Computed values

cyclo[C(CH2CH3)(SiH)CHCHCHCH](ads) → cyclo[C(CH2CH3)(Si)CHCHCHCH](ads) + H(ads) on the Ni-terminated (100) surface of δ-Ni2Si, indexed with b < a < c; harmonic transition-state theory on r2SCAN+rVV10//rev-vdW-DF2 (remark: the same calculation in rev-vdW-DF2 missed its lab check on barriers); base-10 logarithm of the forward reaction rate constant in s⁻¹ at 200 °C 13.0; base-10 logarithm of the forward reaction rate constant in s⁻¹ at 300 °C 13.0; base-10 logarithm of the forward reaction rate constant in s⁻¹ at 400 °C 13.1; log10(k_rev/s⁻¹) at 300 °C, per site at unit coverages 11.1
dissociation of adsorbed SiH4 into adsorbed SiH3 and H on N(CH3)2-precovered Mo(110) (4.5 N(CH3)2 per nm²), surface cell area 1.12 nm²; harmonic transition-state theory on rev-vdW-DF2 (remark: this method missed its lab check on clean surfaces' barriers; the layer rearranges into a higher form than its reference, and a lower one may exist; an adsorbed state may be short-lived; it may split as it lands); base-10 logarithm of the forward reaction rate constant in s⁻¹ at 200 °C 12.2; base-10 logarithm of the forward reaction rate constant in s⁻¹ at 300 °C 12.4; base-10 logarithm of the forward reaction rate constant in s⁻¹ at 400 °C 12.5
the reaction CHOH* → COH* + H* on Al/Co-terminated CoAl(110); harmonic transition-state theory on r2SCAN+rVV10//rev-vdW-DF2 (remark: the same calculation in rev-vdW-DF2 missed its lab check on barriers; no saddle, as the path falls straight to the products; the slab's lower magnetic state isn't used); base-10 logarithm of the forward reaction rate constant in s⁻¹ at 200 °C 13.0; base-10 logarithm of the forward reaction rate constant in s⁻¹ at 300 °C 13.1; base-10 logarithm of the forward reaction rate constant in s⁻¹ at 400 °C 13.1; log10(k_rev/s⁻¹) at 300 °C, per site at unit coverages 1.6
reaction Sc(Cp)* → Sc(cyclo[CCHCHCHCH])* + H* on Sc/Si-terminated ScSi(010) (axes c < a < b); harmonic transition-state theory on rev-vdW-DF2 (remark: this method missed its lab check on barriers; the program warned about an electronic state); base-10 logarithm of the forward reaction rate constant in s⁻¹ at 200 °C 5.8; base-10 logarithm of the forward reaction rate constant in s⁻¹ at 300 °C 7.0; base-10 logarithm of the forward reaction rate constant in s⁻¹ at 400 °C 7.9; log10(k_rev/s⁻¹) at 300 °C, per site at unit coverages 5.0
reaction AlCpCl* → AlCl* + (Cp)* on Al/Rh-terminated RhAl(110); harmonic transition-state theory on r2SCAN+rVV10//rev-vdW-DF2 (remark: the same calculation in rev-vdW-DF2 missed its lab check on barriers); base-10 logarithm of the forward reaction rate constant in s⁻¹ at 200 °C 9.6; base-10 logarithm of the forward reaction rate constant in s⁻¹ at 300 °C 10.3; base-10 logarithm of the forward reaction rate constant in s⁻¹ at 400 °C 10.8; log10(k_rev/s⁻¹) at 300 °C, per site at unit coverages 10.5
*CCHCHCO → *CCHCHC + *O on Rh(111) predosed with oxygen to 6.0 atoms nm⁻², surface cell area 1.01 nm²; harmonic transition-state theory on r2SCAN+rVV10//rev-vdW-DF2 (remark: the same calculation in rev-vdW-DF2 missed its lab check on clean surfaces' barriers; the layer rearranges into a higher form than its reference, and a lower one may exist; the slab's lower magnetic state isn't used); base-10 logarithm of the forward reaction rate constant in s⁻¹ at 200 °C -7.7; base-10 logarithm of the forward reaction rate constant in s⁻¹ at 300 °C -4.1; base-10 logarithm of the forward reaction rate constant in s⁻¹ at 400 °C -1.6; log10(k_rev/s⁻¹) at 300 °C, per site at unit coverages -2.1
SiH3CH2CHCH2(ads) → SiH2CH2CHCH2(ads) + H(ads) on Si-terminated RhSi(011) (MnP type, axes b < a < c); harmonic transition-state theory on rev-vdW-DF2 (remark: this method missed its lab check on barriers; it probably has a faster way to split; the saddle is mainly another motion than the bond's breaking); base-10 logarithm of the forward reaction rate constant in s⁻¹ at 200 °C 10.9; base-10 logarithm of the forward reaction rate constant in s⁻¹ at 300 °C 11.2; base-10 logarithm of the forward reaction rate constant in s⁻¹ at 400 °C 11.4; log10(k_rev/s⁻¹) at 300 °C, per site at unit coverages 2.1; log10 of the reactive sticking probability at 300 °C 0.0
the reaction CCHCH2CCCHC* → CHCCCH2CHC* + C* on Ir(111); harmonic transition-state theory on r2SCAN+rVV10//rev-vdW-DF2 (remark: the same calculation in rev-vdW-DF2 missed its lab check on barriers); base-10 logarithm of the forward reaction rate constant in s⁻¹ at 200 °C -2.3; base-10 logarithm of the forward reaction rate constant in s⁻¹ at 300 °C 0.4; base-10 logarithm of the forward reaction rate constant in s⁻¹ at 400 °C 2.4; log10(k_rev/s⁻¹) at 300 °C, per site at unit coverages 0.0
SiH3I* dissociation to SiH2I* + H* over Si-terminated TiSi(210) (lattice constants b < c < a); harmonic transition-state theory on rev-vdW-DF2 (remark: this method missed its lab check on barriers; it probably has a faster way to split); base-10 logarithm of the forward reaction rate constant in s⁻¹ at 200 °C 11.8; base-10 logarithm of the forward reaction rate constant in s⁻¹ at 300 °C 12.1; base-10 logarithm of the forward reaction rate constant in s⁻¹ at 400 °C 12.3; log10(k_rev/s⁻¹) at 300 °C, per site at unit coverages 11.9; log10 of the reactive sticking probability at 300 °C 0.0
the reaction SiICH2CHCH2* → CH2CHCH2* + SiI* on Si-terminated NiSi2(111); harmonic transition-state theory on rev-vdW-DF2 (remark: this method missed its lab check on barriers; no saddle, as the path falls straight to the products); base-10 logarithm of the forward reaction rate constant in s⁻¹ at 200 °C 6.9; base-10 logarithm of the forward reaction rate constant in s⁻¹ at 300 °C 8.2; base-10 logarithm of the forward reaction rate constant in s⁻¹ at 400 °C 9.1; log10(k_rev/s⁻¹) at 300 °C, per site at unit coverages 10.8
decomposition of chemisorbed or physisorbed CH3CH(CH3)NH to surface-bound CH3CH(CH3)N and H on Al/Ni-terminated NiAl(110); harmonic transition-state theory on RPBE//rev-vdW-DF2; base-10 logarithm of the forward reaction rate constant in s⁻¹ at 200 °C 4.3; base-10 logarithm of the forward reaction rate constant in s⁻¹ at 300 °C 5.8; base-10 logarithm of the forward reaction rate constant in s⁻¹ at 400 °C 6.9; log10(k_rev/s⁻¹) at 300 °C, per site at unit coverages 4.3
carbon-depositing step CCCC* → CCC* + C* on the (0001) face of ruthenium; harmonic transition-state theory on RPBE//rev-vdW-DF2; base-10 logarithm of the forward reaction rate constant in s⁻¹ at 200 °C 1.6; base-10 logarithm of the forward reaction rate constant in s⁻¹ at 300 °C 3.5; base-10 logarithm of the forward reaction rate constant in s⁻¹ at 400 °C 4.9; log10(k_rev/s⁻¹) at 300 °C, per site at unit coverages -1.7